Computed values

crystal & symmetry & method & result \\
\hline
Rh$_5$HfCa$_2$Si$_2$ & #127 & DFT-r2SCAN & width of hyperbolic range 0.00 eV; mean interband ε2 from 800 to 2500 nm 29 \\
Hf9InSn2 & P4/mmm & DFT-r2SCAN & interband ε2 (0.5 eV) 79; interband ε2 (0.75 eV) 53; interband ε2 (1 eV) 48; interband ε2 (1.25 eV) 41; interband ε2 (1.5 eV) 32; interband ε2 (2 eV) 16 \\